According to r2SCAN+rVV10, Na2PbSn [R3m] has a net spin moment of 0.0 μB/atom.
According to r2SCAN+rVV10, Cs3BiF6 [Fm-3m] has a net spin moment of 0.0 μB/atom.
According to DFT-PBEsol, HfNb4SnC4 [R3m] has a net spin moment of 0.0 μB/atom.
At the DFT-PBEsol level, SrMgBiH [P-3m1] shows a net spin moment of 0.0 μB/atom.
At the DFT-PBEsol level, Li3Sr3H7I2 [P4mm] shows a net spin moment of 0.0 μB/atom.
According to DFT-r2SCAN, Sm3SnC [Pm-3m] (remark: 4f moments left out) has a net spin moment of 0.0 μB/atom.
According to DFT-r2SCAN, Y2Al [Pnma] has a net spin moment of 0.0 μB/atom.
At the DFT-r2SCAN level, GdMo2Al4 [I4/mmm] shows a net spin moment of 1.0 μB/atom.
At the DFT-r2SCAN level, Tc2OsC [P63/mmc] shows a net spin moment of 0.0 μB/atom.
According to DFT-r2SCAN, Ba2NdGaO5 [P21] (remark: 4f moments left out) has a net spin moment of 0.0 μB/atom.
According to DFT-r2SCAN, YbSc2 [I4/mmm] has a net spin moment of 0.1 μB/atom.
According to DFT-r2SCAN, CuScTeS [P21/m] has a net spin moment of 0.0 μB/atom.
At the DFT-r2SCAN level, La2NiGeP [P63/mmc] (remark: the magnetic order is undecided) shows a net spin moment of 0.1 μB/atom.
At the r2SCAN+rVV10 level, Ag4CoSc3O8 [R-3m] shows a net spin moment of 0.0 μB/atom.
At the optB86b-vdW level, InNb2CS2 [P-3m1] shows a net spin moment of 0.0 μB/atom.
At the DFT-r2SCAN level, Li6SrRh [R-3m] shows a net spin moment of 0.0 μB/atom.